Computed values

the surface reaction SiH2I2_ad → SiH2I_ad + I_ad on Si-terminated Mo3Si(110) in the presence of 8.9 coadsorbed Cl per nm² (1.35 nm² cell) was studied in RPBE//rev-vdW-DF2 (remark: the layer rearranges into a higher form than its reference, and a lower one may exist), where its transition-state energy relative to the separately adsorbed products equals 1.28 eV and its E_TS − E(gas-phase reactant) equals 4.58 eV.
diamond(100)-(2×1), with one H on each dimer atom, after replacing 11.9 H per nm² by F (1.01 nm² cell) was studied in rev-vdW-DF2//r²SCAN+rVV10 (remark: r2SCAN+rVV10 missed its lab check on level shifts), where its surface-modification-induced change in vacuum level relative to the electrostatic potential at the slab center equals 3.20 eV.
Within PBEsol, one Co adatom on 0.25 ML Cl/Rh(111) (remark: the added element's arrangement is assumed) is found to have a minimum adatom–Cl distance at the TS of the lowest-barrier hop of 2.14 Å, a vertical distance above the clean surface's outermost atom at the saddle of the minimum-barrier hop of 0.01 Å, a Bader charge at the saddle point of the lowest-barrier hop of 0.53 e and a Hirshfeld spin moment (absolute value) of the diffusing adatom at the top of the lowest hopping barrier of 1.75 Bohr magnetons.
A Hf atom (in Cl2HHfO; bonded to O and 2 Cl, and to 3 O of the surface) of the adsorbed product of the step O-HfCl3* + H2O → O-HfCl2(OH)* + HCl (earlier: HfCl4 binds at O-H and loses Cl as HCl) on a-InGaZnO4 (6.9 OH/nm²) (coverage 0.86 per nm²) was studied in r²SCAN on r²SCAN+rVV10 geometries (remark: one small patch, and a learned potential made the glass; the surface is metastable, as it has a lower form; the product may have lower forms), where its Bader atomic charge q(Hf) in the electronic ground state equals 2.57 e, its Q_Bader of Hf (final state, incl. core-hole charge) equals 2.65 e and its core-hole-induced increase in the adsorbate's Bader electron count (overestimates CT) equals 0.49.
Within r2SCAN, an ordered substitutional alloy with Pt occupying 1/16 of the Ru sites in ruthenium metal (No. 194) (neutral Ru15Pt cell of symmetry P-6m2, in tension along [0001], other stresses relaxed) is found to have a transverse strain ε_[2-1-10] under an applied tensile strain of 12.5% of -2.3 % and a transverse strain ε_[2-1-10] under an applied tensile strain of 15% of -2.7 %.
B on Ga's site next to a vacancy of As in zinc-blende GaAs (F-43m) (net spin 0 μB at charge +1 and 1 μB at charge 0, in a metastable form at charge 0) was studied in r²SCAN + one-dimensional multiphonon theory with HSE06 coupling (remark: other routes probably dominate; such values missed their lab check badly, and real capture can be far faster), where its electron-capture cross section of the +1 charge state at 300 K, direct multiphonon process equals 6.3e-14 cm².
Within r²SCAN ΔSCF on r²SCAN+rVV10 geometries, a surface Co atom (bonded to 7 Si, and to Cl of the adsorbate; 0.5 Å below the adsorbate-free surface's top heavy atom; one of 2 alike) beside intact adsorbed SnCl4 on pristine CoSi2(111) terminated by a complete Si–Co–Si triple layer (coverage 0.91 per nm²) (remark: its lab check passed, but had no case like this; partly dissociated, with a bond stretched by over 18%; at best metastable, as a reacted form is lower) is found to have a Co 2p3/2 binding energy shift relative to the substrate peak of -0.30 eV, a Co 2p3/2 XPS shift due to initial-state effects, measured from the substrate's own peak of -0.13 eV and a final-state (screening) contribution to the Co 2p3/2 binding energy shift from the substrate line of -0.17 eV.
Within DD-RSH-CAM, a B atom occupying a Sb lattice site in Al2SbAs (No. 115) (an ordered alloy) (remark: a further charge may be stable) is found to have a most positive thermodynamically stable charge state of 0.00 e and a lowest stable defect charge state of -2 e.